First-principles data

formula  space group  case  theory  remark  result
reaction Rh(CH2CHCHCH2)(Cp)* → Rh(CH2CHCCH2)(Cp)* + H* on Rh(211) precovered with 7.3 CO per nm²  -  1.78 nm² cell  rev-vdW-DF2  this method missed its lab check on clean surfaces' barriers; it binds differently on the clean surface  energy of the transition state less that on the clean surface, both relative to the gas 0.58 eV
gaseous NbCl5(NCMe)⁺  -  doublet, cation of: (acetonitrile)pentachloroniobium  ωB97X-D3(BJ)  -  largest Cl-Nb-N angle 174 degrees
one Ca atom on suspended single-layer 1H-MoTe$_{2}$ with one O substituting for Te on the upper side  -  where it lands from above  r2SCAN+rVV10  this method missed its lab check  height above the sheet's mid-plane 3.02 Å
Ti$_{2}$AlC  P6$_{3}$/mmc  MAX-phase structure, in tension along [2-1-10], other stresses relaxed  RPBE  -  true tensile stress (at 15% tensile strain) 26.7 GPa; true tensile stress (at 17.5% tensile strain) 28.7 GPa; true tensile stress (at 20% tensile strain) 29.8 GPa; true tensile stress (at 21.2% tensile strain) 29.7 GPa; true tensile stress (at 22.5% tensile strain) 28.6 GPa
HCOO adsorbed on Ir(111) with an Cl precoverage of 7.8 nm⁻²  -  1.03 nm² cell  rev-vdW-DF2  the search may have missed a lower arrangement of the layer  net Bader charge on the adsorbate -0.42 e; work function change on adsorption -0.21 eV; highest harmonic wavenumber of the adsorbate 3004 cm-1
hydroxylated monoclinic HfO2(-111), with 2.3 terminal OH and 2.3 bridging OH per nm²  -  reaction O-H* + O-SiH(NMe2)2* → (O)2SiH(NMe2)* + HNMe2 (later ligand exchange; following O-H* + SiH(NMe2)3 → O-SiH(NMe2)2* + HNMe2; the grafted Si is bonded to one O of the surface), 1.31 nm² cell  r2SCAN+rVV10  this method missed its lab check on barriers; a higher saddle may lie on the way; other bonds change too; the by-product is still bonded  reverse barrier (from the adsorbed products) 0.14 eV
N replacing O near the interface of an amorphous HfO$_{2}$ layer on amorphous InGaZn$_{4}$O$_{7}$  -  0.2 Å into the amorphous InGaZn4O7 from interface 2, at a site bonded to 2 Hf + 1 Zn  HISS  one site in one model; shallow levels aren't counted; includes a wider rearrangement of the stack; a more oxidized form may be more stable  stable charge with the Fermi level at the VBM of amorphous InGaZn4O7 5 e; stable charge with the Fermi level at the CBM of amorphous InGaZn4O7 -1 e
InAlP$_{2}$ (P-4m2) with a substitutional Sn concentration of 6.8×10²⁰/cm³ (6.25% of Al lattice sites)  -  ordered alloy, periodic array of neutral dopants, at the undoped r2SCAN lattice, no spin-orbit coupling  HSE06 on r2SCAN geometries  not checked against measurements; other states lie between the host-like edges  theoretical change in the band gap on doping (between the host-like band edges) -0.008 eV; theoretical gap between the doped cell's filled and empty bands (at the sampled k-points) 0.178 eV
surface reaction Si$_{3}$H$_{8}$* → SiH$_{3}$SiH$_{2}$* + SiH$_{3}$* on the (011) face of MnP-type RhSi (lattice axes ordered b < a < c) with Si termination and 12.6 preadsorbed Si per nm²  -  1.58 nm² cell  harmonic transition-state theory on optB88-vdW//rev-vdW-DF2  the same calculation in rev-vdW-DF2 missed its lab check on clean surfaces' barriers; the search may have missed a lower arrangement of the layer  log10 of the forward rate constant in s⁻¹ (200 °C) 3.6; log10 of the forward rate constant in s⁻¹ (300 °C) 5.1; log10 of the forward rate constant in s⁻¹ (400 °C) 6.1; log10 of the backward rate constant in s⁻¹ (300 °C, per site at unit coverages) -3.4; log10 of the reaction probability per collision from the gas (300 °C) -5.6
Al(CH$_{3}$)F$_{2}$ at Al-terminated ZrAl$_{3}$(110) (D0₂₃ phase)  -  -  detailed balance with unit sticking on rev-vdW-DF2  this method missed its lab check on binding energies  log10 of the desorption rate constant in s⁻¹ (200 °C) -3.0; log10 of the desorption rate constant in s⁻¹ (300 °C) 0.5; log10 of the desorption rate constant in s⁻¹ (400 °C) 3.0
V-substituted Si (Fd-3m, dopant site fraction 3.12%, dopant density 1.5×10²¹ cm⁻³)  -  periodic array of neutral dopants, at the undoped r2SCAN lattice, no spin-orbit coupling  LAK on r2SCAN geometries  not checked against measurements; its carriers are neither clearly free nor bound  magnetic moment per dopant 3 μB; magnetic moment on V 2.28 μB; magnetic moment on V's neighbors -0.02 μB
a single Hf adatom on monolayer 1T-SnS2  -  -  r2SCAN+rVV10  may depend on the cell and k-mesh  distance to the nearest S atom (at its lowest site) 2.37 Å; height above the clean surface's outermost atom (at its lowest site) 0.60 Å; Bader charge (at its lowest site) 1.87 e; magnitude of its Hirshfeld spin moment (at its lowest site) 0.05 μB
(101) surface of α-cristobalite SiO$_{2}$ at a coverage of 4.9 NH$_{2}$ nm⁻²  -  reaction N-H* + MgCp2 → N-Mg(C5H5)* + CpH (first ligand exchange), 1.63 nm² cell  RPBE//r2SCAN+rVV10  not checked against measurements; a ligand has slipped in that state; the surface is metastable, as it has a lower form  adsorption energy before reaction (negative if bound) 0.48 eV
Mo((CH3)3CN)(N(CH3)2)2 adsorbed on Si-terminated Mo5Si3(110)  -  -  optB88-vdW//rev-vdW-DF2  the same calculation in rev-vdW-DF2 missed its lab check  formation energy (against Mo(s), CH4(g), NH3(g) and H2(g)) 4.86 eV
bixbyite In$_{2}$O$_{3}$  Ia$\bar{3}$  N-for-O substitution adjacent to a Zn-for-In substitution, charge +1, spin 1/2, on the In site with 6 O at a mean 2.19 Å, about C1 symmetry, nucleus: O with 1 Zn at 2.02 Å and 3 In at 2.13 to 2.24 Å, 3.16 Å from the atom with the most spin  HSE06 hybrid DFT  -  principal ¹⁷O hyperfine value (smallest in size) -5.85 MHz; principal ¹⁷O hyperfine value (middle in size) -6.01 MHz; principal ¹⁷O hyperfine value (largest in size) -16.8 MHz; core-polarization part of the isotropic ¹⁷O hyperfine coupling 2.79 MHz
amorphous In-Ga-Zn-O (In:Ga:Zn = 1:4:1)  -  Ga atom (bonded to 4 O; 1.83 Å from the defect) at an O vacancy with one H 2.5 Å away (charge +1; as H on metal; the missing O was bonded to 3 Ga; the metals nearest to the vacant site are Ga at 1.8 Å, Ga at 2.2 Å, Ga at 2.3 Å, Zn at 2.8 Å and Ga at 3.1 Å)  LAK on r2SCAN geometries  such values missed their lab check; a learned potential made the glass  quadrupole coupling C_Q of ⁷¹Ga 17.2 MHz
α-Al2O3  R-3c  interstitial Co, charge +1, spin 1, about S6 symmetry, nucleus: O with 4 Al at 1.88 to 2.03 Å and 1 Co at 2.05 Å, 2.05 Å from the atom with the most spin, mean of 6 alike  DD-PBE0 on HSE06 geometries  -  isotropic ¹⁷O hyperfine coupling a -18.8 MHz; axial ¹⁷O hyperfine coupling b (A∥ = a + 2b) -3.82 MHz; quadrupole coupling eQVzz/h of ¹⁷O 1.74 MHz; net spin on the atom (in its Voronoi cell) 0.028 electrons
amorphous In-Ga-Zn oxide (In:Ga:Zn = 1:2:1)  -  O atom (neighbours Ga at 1.88 Å (which has 3 O), Zn at 1.95 Å (5 O), Zn at 2.06 Å (4 O), In at 2.18 Å (6 O); 2.83 Å from the defect) at an O vacancy (charge +1; the missing O was bonded to 3 Ga; nearest metals Ga at 1.8 Å, Ga at 1.9 Å, Ga at 2.2 Å, Zn at 2.8 Å and Ga at 3.5 Å)  HSE06 on r2SCAN geometries  not checked against measurements; a learned potential made the glass; this form is never the stable one in HSE06  isotropic ¹⁷O hyperfine coupling -60.1 MHz; principal ¹⁷O hyperfine value (smallest in size) -49.6 MHz; principal ¹⁷O hyperfine value (middle in size) -50.0 MHz; principal ¹⁷O hyperfine value (largest in size) -80.8 MHz
HfZrO4  Cmmm  Mn on Hf's site  DD-RSH-CAM  this charge state isn't settled  distance from the Mn atom to its nearest neighbour, O (charge -2) 2.16 Å; displacement of the Mn atom from the lattice site (charge -2) 0.00 Å
MoC  P$\bar{6}$m2  F interstitial defect, most stable site, F taken from HF with release of H2  r2SCAN+rVV10 on rescaled r2SCAN geometries  not checked against measurements  solution energy (without zero-point energy) 4.74 eV; solution energy (with zero-point energy from r2SCAN) 4.74 eV
Ge(111), with one H on each top Ge atom  -  etch step (*Ge)2GeF2 + HF(g) + HF(g) → (*Ge)GeF3 + *GeH + HF(g) (HF breaking the Ge-Ge back bond, with a second HF as the proton's relay; once the site has reacted with 1 HF), 1.25 nm² cell  r2SCAN+rVV10  its k-points omit Γ, so the gap may be too wide  lowest unoccupied level of the slab (after the step, with any gaseous product gone, relative to vacuum) -3.97 eV
bare Cu(110) slab  -  Mo atom (in ClMoO2; bonded to 2 O and Cl, and to 2 Cu of the surface) of the adsorbed product of the step MoO2Cl2 → MoO2Cl* + Cl*, coverage 0.93 per nm²  r2SCAN ΔSCF on r2SCAN+rVV10 geometries  its lab check passed, but had no case like this; not fully relaxed in its magnetic state; its calibration, in a metal, may not carry over; the product may have lower forms; less sure for a transition metal in a compound  core-level Mo 3d5/2 binding energy (from the Fermi level, calibrated to one measured line) 229.03 eV
Ga$_{2}$O$_{3}$ with an amorphous structure  -  reaction Ga-O + HBr → Ga-Br + H-O of one molecule with one Ga-O bond, at one 2.01 Å bond picked as typical, with the attacked Ga bonded to 6 O, and the leaving O to 3 Ga at angles of 112° and 136° to the bond, in the product  r2SCAN+rVV10  a learned potential made the glass; other bonds change too; the molecule falls apart with no barrier  distance from the attacked Ga to the leaving O 2.75 Å; distance from the attacked Ga to the molecule's Br 2.41 Å; distance from the molecule's Br to the transferred H 3.88 Å; distance from the leaving O to the transferred H 0.98 Å
cubic Sc$_{2}$O$_{3}$  Ia$\bar{3}$  F-for-O substitution adjacent to a missing O atom, in the lowest form on its migration path  DFT (PBEsol)  the pair may not be bound; a rival form or path lies close; not checked against measurements  relaxation volume (charge +3, Fermi level at the valence band top) 5.4 Å³; relaxation volume (charge +3, Fermi level at the conduction band bottom) 8.3 Å³
galena (PbS)  -  Cr interstitial defect, in the growth that favours it most, with chemical potentials relative to the elements of -0.69 eV for Cr  r2SCAN+rVV10 with HSE06 band edges  a lower state may be missing; the defect may not keep this charge in a larger cell; not checked against measurements  formation energy with Fermi level at valence band top (charge +4) 1.36 eV
clean ($\bar{1}$11)-oriented monoclinic ZrO$_{2}$ surface  -  surface Zr atom (bonded to 6 O, and to O of the adsorbate; 1.3 Å below the adsorbate-free surface's top heavy atom) beside intact adsorbed CO2, coverage 0.75 per nm²  r2SCAN+rVV10  -  shortest bond length Zr-O 2.12 Å; longest bond length Zr-O 2.25 Å; bond length Zr-O (to the adsorbate) 2.22 Å
ZnO  P6$_{3}$mc  Cd replacing Zn at a mixed edge–screw threading dislocation with an a+c Burgers vector, Burgers vector 1/3⟨11-23⟩, line along [0001], glide plane (1-100), lowest core structure found, one defect per 10.4 Å of line  r2SCAN meta-GGA  -  distance from Cd to its nearest atom (at the core, charge 0) 2.19 Å; Löwdin charge of Cd (at the core, charge 0) 1.42 e; distance of its best site from the core's centre (charge 0) 4.9 Å; excess Voronoi volume of its best site in the clean core (charge 0) 7.2 %
polar orthorhombic Hf$_{0.5}$Zr$_{0.5}$O$_{2}$ (Pca2₁) with C on 1.56% of anion sites, charge-compensated by vacancies on 1.56% of O sites  -  stress-free, one quasi-random Hf16Zr16CO62 cell, uniform polarization reversal with oxygen crossing the cation planes, through Pbcm  DFT-LDA  not checked against measurements  switching barrier 171.7 meV per formula unit; energy of the reversed state relative to the start, with the dopants left in place -3.3 meV per formula unit; spontaneous polarization (half the charge switched along c) 74.0 μC/cm²
single N adatom on bare CoSi2(111), ending in a Si-Co-Si trilayer  -  -  transition-state theory on rev-vdW-DF2  the same calculation in r2SCAN+rVV10 missed its lab check on barriers; the prefactor is assumed, and may be tenfold off  rate per path of hopping in the easiest direction (25 °C) 900 s⁻¹; rate per path of hopping in the easiest direction (100 °C) 110000 s⁻¹; rate per path of hopping in the easiest direction (250 °C) 2.7e+07 s⁻¹; rate per path of hopping in the easiest direction (400 °C) 6.2e+08 s⁻¹
VN  P$\bar{6}$m2  In interstitial defect  RPBE on r2SCAN geometries  not checked against measurements; a structure wasn't relaxed in its final electronic state; it pushes an atom of V off its site  solution energy (against bulk In) 15.09 eV
Ru at the coincidence interface of Rh(111) with Si-terminated 3C-SiC(111)  -  one solute atom per 0.75 nm², matched at 4:3 surface cells, rotated by 30°, SiC strained by 0.7% and 0.7%  DFT (PBEsol)  the same calculation in r2SCAN missed its lab check; an idealized interface, with no sites tried inside the SiC; the conductor would break within itself first; includes a transfer of charge that parted faces wouldn't have  Rice-Wang change in the work of separation per solute atom (negative if embrittling) (solute on the SiC fracture surface) 0.16 eV
monoclinic (P21/c) ZrO2 with Se on 1.56% of the anion sites  -  stress-free, Zr32O63Se cell  HSE06 on r2SCAN+rVV10 geometries  not checked against measurements  theoretical band gap (counting any defect levels) 3.90 eV